r2SCAN+rVV10 predicts that MgZn2Te3 [Imm2] has a shear modulus μ of 20 GPa and a Young's modulus of 52 GPa.

DFT-r2SCAN predicts that Al3 C1 Ta5(10-10) surface [No. 193] has a surface formation energy of 2.35 J/m2.

DFT-r2SCAN predicts that Al1 C2 Cr3(10-10) surface [No. 194] has a surface formation energy of 1.71 J/m2.

DFT-r2SCAN gives the (101) surface of Sc6Rh2Sn [Immm] a vacuum work function of 3.90 eV.

DFT-r2SCAN gives Hf5 In4 Rh2 [No. 55] a heat of formation of -0.56 eV per atom.

r2SCAN+U gives a neutral missing O atom (Va<sub>O</sub>) in Li9 O16 Si2 V5 [No. 2] (O-rich) a defect formation enthalpy ΔH<sub>f</sub> of 5.73 eV.

r2SCAN+rVV10 predicts that Ca1 K1 Nb2 O6 [No. 65] has a mean atomic volume of 12.6 Å³ per atom.

the study of doping limits (r2SCAN, against HSE06's band edges) gives Al1 Cu2 In1 Se4 [No. 82] an n-type pinning energy below the CBM of 0.381 eV and a p-type Fermi-level pinning energy above the valence-band maximum of -0.13 eV.